{"formula": "Sc4Au3In", "sg": "R-3m", "case": "(10-10) in-plane biaxial strain of -1%", "xc": "GGA-PBEsol", "calculated band gap E_g [eV]": 0.00}
{"formula": "YHfCu4Al2", "sg": "P-6m2", "xc": "GGA-PBEsol", "volume per atom [Å³ per atom]": 15.8}
{"formula": "CrMnCoSi", "sg": "F-43m", "xc": "r²SCAN", "remark": "doubtful: the run may have ended in a false, metastable or unconverged electronic or spin state", "total magnetic moment per atom [μ_B/atom]": 2.00}
{"formula": "Ir3PtSi4", "sg": "P4/mmm", "xc": "r²SCAN", "E_form [eV atom⁻¹]": -0.24}
{"formula": "Sc6CoNi3Zn2", "sg": "I4mm", "case": "(001) in-plane biaxial strain of +1.6%", "xc": "GGA-PBEsol", "volume per atom [Å³ per atom]": 16.3}
{"formula": "ordered AlTe0.25S0.75", "sg": "Cm", "xc": "r2SCAN+D3(BJ)", "E_form [eV atom⁻¹]": -0.85}
{"formula": "cuprostibite (dicopper antimonide)", "xc": "r²SCAN", "electrical resistivity at 300 K [μΩ-cm]": 9.4}
{"formula": "Ti2VSi3", "sg": "Amm2", "case": "+1.6% biaxial strain in the (100) plane, other dimensions held", "xc": "PET-OMat-S (machine-learned potential)", "energy difference ΔE with respect to the unstrained lattice [meV per atom]": 6.493, "mean in-plane stress σ_∥ (positive = tensile) [GPa]": 4.468}
{"formula": "ordered MgSnP1.5As0.5", "sg": "C2", "case": "(001) in-plane biaxial strain of +1.5%", "xc": "PET-MAD-S 1.6 (machine-learned potential)", "energy difference ΔE with respect to the unstrained lattice [meV per atom]": 3.006, "mean in-plane stress σ_∥ (positive = tensile) [GPa]": 1.249}
{"formula": "ordered NaLiCdSe1.5S0.5", "sg": "C2", "xc": "DFT-LDA", "calculated band gap E_g [eV]": 0.91}
{"formula": "kesterite CZTS", "case": "(001) in-plane biaxial strain of +2.4%", "xc": "DFT-LDA", "energy difference ΔE with respect to the unstrained lattice [meV per atom]": 5.731, "mean in-plane stress σ_∥ (positive = tensile) [GPa]": 2.074}
{"formula": "NaZnAs", "sg": "P-6m2", "xc": "SCAN", "remark": "doubtful: it includes the strain energy of another functional's geometry", "E_form [eV atom⁻¹]": -0.46}
{"formula": "Mn2Ni3Ag", "sg": "P4/mmm", "xc": "PBEsol+SOC", "calculated band gap E_g [eV]": 0.00}
{"formula": "Sr2TeBr2", "sg": "R-3m", "xc": "mBEEF", "calculated band gap E_g [eV]": 3.56}
{"formula": "Tl3Ga3SeS2Te3", "sg": "P1", "xc": "DFT-LDA", "volume per atom [Å³ per atom]": 26.6}
{"formula": "Sc3Rh3Fe2CoCd3", "sg": "Imm2", "xc": "HSE12s", "remark": "doubtful: it relaxed to a cell whose proportions differ from the given one's by over 8%", "volume per atom [Å³ per atom]": 17.0}
{"formula": "NaIF2", "sg": "P6_3/mmc", "xc": "GGA-PBEsol", "remark": "without LO-TO splitting", "highest-frequency Γ mode without LO–TO splitting [cm⁻¹]": 469}
{"formula": "ordered CaMgSe0.5S1.5", "sg": "Amm2", "xc": "DFT-LDA", "volume per atom [Å³ per atom]": 21.6}
{"formula": "bismuth oxysulfide", "sg": "P-3m1", "case": "(0001) in-plane biaxial strain of +2%", "xc": "HSE", "volume per atom [Å³ per atom]": 18.7}
{"formula": "chalcopyrite cadmium silicon phosphide", "experiment": "smallest direct gap = 2.71 eV (300 K, reflectance spectra)", "xc": "r2SCAN0", "calculated minimum direct band gap [eV]": 2.798}
{"formula": "Be2Cd3SeS4", "sg": "Cm", "xc": "r²SCAN", "static dielectric constant κ": 9.2}
{"formula": "ordered Mg0.5Zn0.5S", "sg": "Pmc2_1", "xc": "r²SCAN", "frequency of the lowest Γ-point optical mode (negative values denote imaginary frequencies) [cm⁻¹]": 67.60, "orientation-averaged phonon thermal conductivity at room temperature [W m⁻¹ K⁻¹]": 14.49, "directionally averaged lattice thermal conductivity at room temperature without isotope scattering [W m⁻¹ K⁻¹]": 15.10}
{"formula": "TaIr", "sg": "Cmmm", "xc": "optB86b-vdW", "remark": "doubtful: it includes the strain energy of another functional's geometry", "E_form [eV atom⁻¹]": -0.55}
{"formula": "LaAuSe2", "sg": "Pnnm", "xc": "GGA-PBEsol", "volume per atom [Å³ per atom]": 27.3}
{"formula": "NaAgAl2S2Te2", "sg": "C2", "xc": "HSE", "calculated band gap E_g [eV]": 2.75}
{"formula": "YTiHfIr2", "sg": "I-4m2", "xc": "GGA-PBEsol", "E_form [eV atom⁻¹]": -0.75}
{"formula": "TiVB4", "sg": "P6/mmm", "xc": "r2SCAN+SOC", "volume per atom [Å³ per atom]": 8.1}
{"formula": "NbMo2Pt", "sg": "P4/mmm", "xc": "HSE", "electronic DOS in a window of about ±0.2 eV centered on the Fermi energy [states/eV per atom]": 0.792, "Fermi-surface average of v_F [10⁵ m/s]": 5.868}
{"formula": "In2PbBr6", "sg": "R3", "xc": "r2SCAN+D3(BJ)", "E_form [eV atom⁻¹]": -1.09}
{"formula": "K2SCl4IBr", "sg": "I4", "xc": "r2SCAN+D3(BJ)-ATM+SOC", "E_form [eV atom⁻¹]": -1.14}
{"formula": "Na2MoO2Se2", "sg": "C2/c", "xc": "SevenNet-l3i5 (machine-learned potential)", "remark": "doubtful: it relaxed to a cell whose proportions differ from the given one's by over 8%", "B_0 [GPa]": 21}
{"formula": "ordered PbSi1.5Ge1.5", "sg": "Cm", "xc": "HSE", "E_form [eV atom⁻¹]": 0.26}